compound  symmetry  method  result
CaGe4Pd6  P-6m2, no. 187  r2SCAN  nearest neighbours (Pd–Ge) 2.48 Å; nearest neighbours (Ca–Ge) 3.09 Å
FePt5Rh2  Fmmm, no. 69  r2SCAN  nearest neighbours (Fe–Rh) 2.72 Å; nearest neighbours (Pt–Pt) 2.73 Å; nearest neighbours (Fe–Pt) 2.74 Å
Ga2Pd  Fm-3m, no. 225  r2SCAN  nearest neighbours (Pd–Ga) 2.56 Å
CCr2Ir  P6_3/mmc, no. 194  r2SCAN  nearest neighbours (Cr–C) 1.98 Å; nearest neighbours (Cr–Ir) 2.67 Å
InSb2Ti6  P-62m, no. 189  r2SCAN  nearest neighbours (Ti–In) 2.65 Å; nearest neighbours (Ti–Sb) 2.73 Å
Rb2PuF6  P-3m1  r2SCAN+U  nearest neighbours (Pu–F) 2.16 Å; nearest neighbours (Rb–F) 2.86 Å
Na2S4TiY  P2/m, no. 10  r2SCAN  nearest neighbours (Ti–S) 2.55 Å; nearest neighbours (Y–S) 2.71 Å; nearest neighbours (Na–S) 2.81 Å
CoNb2(P2O7)3  P21/c  r2SCAN+U  nearest neighbours (P–O) 1.47 Å; nearest neighbours (Nb–O) 1.95 Å; nearest neighbours (Co–O) 2.05 Å
Al2MgRh3  P4/mmm, no. 123  r2SCAN  nearest neighbours (Rh–Al) 2.54 Å; nearest neighbours (Mg–Rh) 2.68 Å
BaSi2Zn2  I4/mmm, no. 139  r2SCAN  nearest neighbours (Si–Si) 2.44 Å; nearest neighbours (Zn–Si) 2.60 Å; nearest neighbours (Ba–Zn) 3.38 Å
MnRuSi2  P4/mmm, no. 123  r2SCAN  nearest neighbours (Mn–Si) 2.41 Å; nearest neighbours (Ru–Si) 2.52 Å
Cr3Mo13  Amm2, no. 38  r2SCAN  nearest neighbours (Cr–Cr) 2.67 Å; nearest neighbours (Mo–Cr) 2.68 Å; nearest neighbours (Mo–Mo) 2.69 Å
BaAg2ThBr8  P-1  r2SCAN+rVV10  nearest neighbours (Ag–Br) 2.60 Å; nearest neighbours (Th–Br) 2.82 Å; nearest neighbours (Ba–Br) 3.18 Å
InMg3Zn2  P4/mmm, no. 123  r2SCAN  nearest neighbours (Mg–Zn) 2.82 Å; nearest neighbours (Mg–In) 3.17 Å
Cu4P2SbSr  P4/mmm, no. 123  r2SCAN  nearest neighbours (Cu–P) 2.29 Å; nearest neighbours (Cu–Sb) 2.68 Å; nearest neighbours (Sr–P) 3.22 Å
Cu2F6Rb3  I4/mmm, no. 139  r2SCAN  nearest neighbours (Cu–F) 2.03 Å; nearest neighbours (Rb–F) 2.81 Å